[SevenNet-l3i5 (machine-learned potential)] ordered Pd₄Se₀.₅S₀.₅ (P4̄), +0.8% [100] uniaxial strain: strain-induced change in total energy = 0.312 meV per atom, uniaxial normal stress (compression negative) = 0.790 GPa
[DFT (r2SCAN)] Au₃BiIn (P3m1), under biaxial strain of +2% in the (0001) plane (remark: doubtful): strain-induced change in total energy = 5.925 meV per atom
[EAM (force field)] AlCo₇ (Fm3̄m), under biaxial strain of +0.8% in the (001) plane: strain-induced change in total energy = 0.501 meV per atom, direction-averaged in-plane stress σ_ip (positive for tension) = 0.829 GPa
[DFT-PBEsol] BaHNSr (Cm), +2% (010) biaxial strain, out-of-plane dimension fixed: strain-induced change in total energy = 3.899 meV per atom, direction-averaged in-plane stress σ_ip (positive for tension) = 1.601 GPa
[SevenNet-l3i5 (machine-learned potential)] In₂O₆SnSr (R3̄), under biaxial strain of -0.5% in the (0001) plane: strain-induced change in total energy = 0.647 meV per atom, direction-averaged in-plane stress σ_ip (positive for tension) = -1.292 GPa
[MACE-MPA-0 (machine-learned potential)] magnesium boronitride (Mg₃BN₃) (P4/mmm), under biaxial strain of +1% in the (001) plane: strain-induced change in total energy = 1.322 meV per atom, direction-averaged in-plane stress σ_ip (positive for tension) = 1.924 GPa
[MACE-MPA-0 (machine-learned potential)] AsGa₅N₂P₂ (Imm2), +2% [010] uniaxial strain: strain-induced change in total energy = 2.273 meV per atom, uniaxial normal stress (compression negative) = 2.115 GPa
[DFT (r2SCAN)] Ag₂CdS₂SeSnTe (Cm), +2.4% strain along the [010] axis, no transverse cell relaxation: strain-induced change in total energy = 3.194 meV per atom, uniaxial normal stress (compression negative) = 1.634 GPa
[rev-vdW-DF2] HfSSe (P6₃mc), -0.75% [11̄00] uniaxial strain: strain-induced change in total energy = 0.551 meV per atom, uniaxial normal stress (compression negative) = -0.926 GPa
[PET-OMat-S (machine-learned potential)] HfVO4 (C2/m), +0.8% biaxial strain in the (001) plane: strain-induced change in total energy = 1.513 meV per atom, direction-averaged in-plane stress σ_ip (positive for tension) = 2.242 GPa
[CHGNet 0.3.0 (machine-learned potential)] NbPt₃ (I4/mmm), +2.4% (001) biaxial strain, out-of-plane dimension fixed: strain-induced change in total energy = 24.80 meV per atom, direction-averaged in-plane stress σ_ip (positive for tension) = 9.920 GPa
[SevenNet-0 (machine-learned potential)] Ni₉TiYZr (R3m), under biaxial strain of +2% in the (0001) plane: strain-induced change in total energy = 8.254 meV per atom, direction-averaged in-plane stress σ_ip (positive for tension) = 4.765 GPa
[PET-MAD-S 1.6 (machine-learned potential)] Ti2NbAl9 (C2/m), +1% biaxial strain in the (001) plane: strain-induced change in total energy = 2.152 meV per atom, direction-averaged in-plane stress σ_ip (positive for tension) = 2.164 GPa
[DFT-PBEsol] niobium diphosphide (NbP₂) (C2/m), under biaxial strain of +2% in the (001) plane: strain-induced change in total energy = 11.62 meV per atom, direction-averaged in-plane stress σ_ip (positive for tension) = 5.522 GPa
[rev-vdW-DF2] Ga6TeSe2S3 (P3m1), +1% uniaxial strain along [1-100]: strain-induced change in total energy = 0.566 meV per atom, uniaxial normal stress (compression negative) = 0.827 GPa
[DFT-PBEsol] calcium fluosilicate (CaSiF₆) (R3̄), +1% [0001] uniaxial strain (remark: doubtful: the pseudopotential, basis or grid may have caused an error): strain-induced change in total energy = 0.156 meV per atom
[TM] ordered Mg₀.₂₅Hg₀.₇₅S (R3m), +2% [11̄00] uniaxial strain: strain-induced change in total energy = 1.059 meV per atom, uniaxial normal stress (compression negative) = 0.701 GPa
[DFT-PBEsol] Ge₂Se₅Sn₄Te (P3m1), shear strain of +1.5% between the [11̄00] and [112̄0] directions: strain-induced change in total energy = 0.619 meV per atom, shearing stress (τ) = 0.522 GPa
[rev-vdW-DF2] AgO₅Se₂ (C2/c), -4.5% (001) biaxial strain, out-of-plane dimension fixed: strain-induced change in total energy = 18.34 meV per atom, direction-averaged in-plane stress σ_ip (positive for tension) = -4.726 GPa
[SevenNet-0 (machine-learned potential)] In₃Pt₇ (C2/m), +1.6% strain along the [010] axis, no transverse cell relaxation: strain-induced change in total energy = 2.878 meV per atom, uniaxial normal stress (compression negative) = 3.330 GPa
[PET-OMat-S (machine-learned potential)] copper monoxide (CuO) (P4₂/mmc), shear strain of +4.5% between the [001] and [100] directions: strain-induced change in total energy = 0.794 meV per atom, shearing stress (τ) = 0.540 GPa
[DFT (LDA)] Cd₆S₂Se₃Te (Cm), under biaxial strain of +0.8% in the (001) plane: strain-induced change in total energy = 0.672 meV per atom, direction-averaged in-plane stress σ_ip (positive for tension) = 0.495 GPa
[DFT-PBEsol] In2TeS (Ima2), +2.4% biaxial strain in the (001) plane, other dimensions held: strain-induced change in total energy = 5.879 meV per atom, direction-averaged in-plane stress σ_ip (positive for tension) = 1.375 GPa
[MS0] AuBiPb (P3m1), under biaxial strain of -1% in the (0001) plane (remark: doubtful): strain-induced change in total energy = 1.163 meV per atom
[rev-vdW-DF2] ordered GeSe₀.₅Te₀.₅ (Pmn2₁), under biaxial strain of -1.2% in the (010) plane: strain-induced change in total energy = 2.178 meV per atom, direction-averaged in-plane stress σ_ip (positive for tension) = -1.082 GPa
[SOGGA] Ca3SiO (Imma), -0.5% uniaxial strain along [010]: strain-induced change in total energy = 0.230 meV per atom, uniaxial normal stress (compression negative) = -0.629 GPa
[PET-MAD-S 1.6 (machine-learned potential)] N₅Sc₄Zr (I4/m), under biaxial strain of +0.5% in the (100) plane: strain-induced change in total energy = 0.823 meV per atom, direction-averaged in-plane stress σ_ip (positive for tension) = 2.327 GPa
[DFT-PBEsol] zeta′-Au₅Sn, shear strain of +1.5% between the [0001] and [11̄00] directions (remark: doubtful): strain-induced change in total energy = 0.437 meV per atom
[DFT (r2SCAN)] Ag4WO5 (I4/m), -2% biaxial strain in the (001) plane: strain-induced change in total energy = 5.349 meV per atom, direction-averaged in-plane stress σ_ip (positive for tension) = -2.856 GPa
[MACE-MPA-0 (machine-learned potential)] LaO₆Rh₂ (P3̄1m), under biaxial strain of +1.2% in the (101̄0) plane: strain-induced change in total energy = 2.208 meV per atom, direction-averaged in-plane stress σ_ip (positive for tension) = 2.131 GPa
[PET-OMat-S (machine-learned potential)] Al₃Hf₃PdRh₂ (P6̄2m), under biaxial strain of -1% in the (0001) plane: strain-induced change in total energy = 1.012 meV per atom, direction-averaged in-plane stress σ_ip (positive for tension) = -0.930 GPa
[PET-OMat-S (machine-learned potential)] AlCu₄Ni₂ (R3m), -2.4% (0001) biaxial strain, out-of-plane dimension fixed: strain-induced change in total energy = 15.68 meV per atom, direction-averaged in-plane stress σ_ip (positive for tension) = -9.436 GPa